| formula | case | method | remark | result |
|---|---|---|---|---|
| RuO₃ on RuAl(100) with Al termination and an O precoverage of 16.7 per nm² | 1.07 nm² cell | rev-vdW-DF2 | the surface itself rearranges; the layer rearranges into a lower form than its reference; an adsorbed state may be short-lived; the layer has a lower arrangement that the search missed | net Bader charge on the adsorbate -2.14 e; work function change on adsorption 0.57 eV; highest harmonic wavenumber of the adsorbate 955 cm-1 |
| SiF₂ over Ru(0001) partly covered by a (2×2) O adlayer of one-quarter monolayer in hcp threefold hollows | coverage 0.99 per nm², intact | r2SCAN+rVV10 | a bond of the surface opens | net Bader charge on the adsorbate 0.85 e; work function change on adsorption 0.54 eV |
| atomic H adsorbed on Si-terminated Mo3Si(110) | - | rev-vdW-DF2 | - | net Bader charge on the adsorbate -0.38 e; work function change on adsorption (one adsorbate per 1.35 nm²) -0.01 eV; highest harmonic wavenumber of the adsorbate 1217 cm-1 |
| H₂S/Cl-covered GaN(0001), 3 Cl per 4 top Ga | coverage 0.95 per nm², intact | r2SCAN+rVV10 | the slab has an unscreened polarization field; a bond of the surface opens | net Bader charge on the adsorbate 0.16 e; vacuum level shift on adsorption 0.11 eV |
| CH₃(ads) on C-precovered Mo(321) with an C areal density of 5.4 × 10^14 cm⁻² | 1.11 nm² cell | rev-vdW-DF2 | the surface itself rearranges; the layer rearranges into a lower form than its reference | net Bader charge on the adsorbate -0.45 e; work function change on adsorption -0.16 eV; highest harmonic wavenumber of the adsorbate 2973 cm-1 |
| Ti(NMe2)4 adsorbed on bare C54-TiSi2(001) | coverage 0.64 per nm², intact | r2SCAN+rVV10 | partly dissociated, with a bond stretched by over 18%; the thin slab distorts; the surface is metastable, as it has a lower form | net Bader charge on the adsorbate -0.43 e; work function change on adsorption -0.62 eV |
| Ta(CH3)3Cl adsorbed on Al-terminated Al3Ta(110) | - | rev-vdW-DF2 | - | net Bader charge on the adsorbate -1.83 e; work function change on adsorption (one adsorbate per 1.4 nm²) -0.26 eV; highest harmonic wavenumber of the adsorbate 2982 cm-1 |
| CH3CHC adsorbed on Mo/Si-terminated tetragonal MoSi2(110) | - | rev-vdW-DF2 | - | net Bader charge on the adsorbate -1.62 e; work function change on adsorption (one adsorbate per 1.25 nm²) -0.15 eV; highest harmonic wavenumber of the adsorbate 3006 cm-1 |
| Rh(CH2CHCH)(CO)2 adsorbed on Rh(111) precovered with 9.9 O per nm² | 1.01 nm² cell | rev-vdW-DF2 | the layer rearranges into a higher form than its reference, and a lower one may exist; the search may have missed a lower arrangement of the layer | net Bader charge on the adsorbate 0.18 e; work function change on adsorption -1.10 eV; highest harmonic wavenumber of the adsorbate 3119 cm-1 |
| HfBr4 adsorbed on TiN(111), with a full layer of O in the places of the next N | coverage 1.08 per nm², intact | r2SCAN+rVV10 | an idealized termination | net Bader charge on the adsorbate 0.04 e; work function change on adsorption 0.02 eV |
| cyclo[CH2CH2CH2CH2CH2CH] adsorbed on Ni(111) | - | rev-vdW-DF2 | - | net Bader charge on the adsorbate -0.11 e; work function change on adsorption (one adsorbate per 0.85 nm²) -0.89 eV; highest harmonic wavenumber of the adsorbate 2962 cm-1 |
| Ir(CO)3 adsorbed on Ir(111) | - | rev-vdW-DF2 | - | net Bader charge on the adsorbate 0.02 e; work function change on adsorption (one adsorbate per 1.03 nm²) 0.17 eV; highest harmonic wavenumber of the adsorbate 2043 cm-1 |
| trimethyl(pyrrolidino)silane adsorbed on amorphous SiO2 with 4.1 F per nm² | coverage 0.69 per nm², intact | r2SCAN+rVV10 | one small patch, and a learned potential made the glass; the surface is metastable, as it has a lower form | net Bader charge on the adsorbate 0.04 e; vacuum level shift on adsorption -0.10 eV |
| PH₃ adsorbed on the hydroxylated α-Al₂O₃ (0001) surface (15.3 bridging OH nm⁻²) | coverage 0.73 per nm², intact | r2SCAN+rVV10 | - | net Bader charge on the adsorbate 0.01 e; vacuum level shift on adsorption 0.03 eV |
| Al(C2H5)3 adsorbed on Al/Sc-terminated Al3Sc(111) precovered with 16.4 Al per nm² | 1.16 nm² cell | rev-vdW-DF2 | the surface itself rearranges; an adsorbed state may be short-lived | net Bader charge on the adsorbate -0.33 e; work function change on adsorption -0.20 eV; highest harmonic wavenumber of the adsorbate 3012 cm-1 |
| SiMe3(NMe2) adsorbed on Si0.5Ge0.5(100)-(2×1), with one H on each dimer atom | coverage 0.82 per nm², intact | r2SCAN+rVV10 | one random arrangement of the alloy | net Bader charge on the adsorbate 0.02 e; vacuum level shift on adsorption -0.24 eV |
| N2O adsorbed on hydroxylated bixbyite Y2O3(111), with 3.1 bridging OH per nm² | coverage 0.52 per nm², intact | r2SCAN+rVV10 | - | net Bader charge on the adsorbate -0.04 e; vacuum level shift on adsorption -0.08 eV |
| CH₂C(CH₂)NCHCH on the Ni/Si-terminated NiSi(010) surface (b < a < c setting) | - | rev-vdW-DF2 | - | net Bader charge on the adsorbate -1.93 e; work function change on adsorption (one adsorbate per 1.16 nm²) -0.79 eV; highest harmonic wavenumber of the adsorbate 3139 cm-1 |
| H₂O on clean GaP(110) | coverage 0.80 per nm², intact | r2SCAN+rVV10 | - | net Bader charge on the adsorbate 0.00 e; vacuum level shift on adsorption -0.14 eV |
| O₃ on clean CoSi₂(111) with a Si-Co-Si trilayer termination | coverage 0.91 per nm², intact | r2SCAN+rVV10 | at best metastable, as a reacted form is lower in r2SCAN+rVV10 | net Bader charge on the adsorbate -1.61 e; work function change on adsorption -0.01 eV |
| RuO₄ at the mono-H-terminated Si(111) surface, one H per topmost Si | coverage 0.87 per nm², intact | r2SCAN+rVV10 | at best metastable, as a reacted form is lower in r2SCAN+rVV10; a bond of the surface opens; some Bader basins are ill defined | net Bader charge on the adsorbate -1.71 e |
| CH₃CH₂CH(ads) on Al₃Ti(110) with Al termination | - | rev-vdW-DF2 | - | net Bader charge on the adsorbate -1.46 e; work function change on adsorption (one adsorbate per 1.4 nm²) -0.16 eV; highest harmonic wavenumber of the adsorbate 3005 cm-1 |
| adsorbed atomic N on Si-terminated NiSi₂(111) | - | rev-vdW-DF2 | - | net Bader charge on the adsorbate -1.83 e; work function change on adsorption (one adsorbate per 1.15 nm²) 0.20 eV; highest harmonic wavenumber of the adsorbate 625 cm-1 |
| SiF₄ on chlorinated monoclinic HfO₂(1̄11) with 2.3 terminal and 6.9 bridging Cl per nm² | coverage 0.76 per nm², intact | r2SCAN+rVV10 | - | net Bader charge on the adsorbate -0.02 e; vacuum level shift on adsorption 0.03 eV |